Simulation summary

GaAlN2 in P2/m by AM05 => V/N 8.8 Å3/atom